First-principles data

At the r2SCAN+rVV10 level, monoclinic Cd₇In₂Te₁₀ in C2, #5 shows a volumetric mass density of 5.73 g/cm³, a decomposition energy (negative if stable) of 15 meV per atom and a cohesive energy per atom of 2.57 eV atom⁻¹.